Simulation summary

| compound | symmetry | system | theory | E_vac − E_CBM [eV] |
|---|---|---|---|---|
| F6 Pd1 Rb2 | Fm-3m | (111) facet, 9.9 Å thick | HSE06 | 3.8 |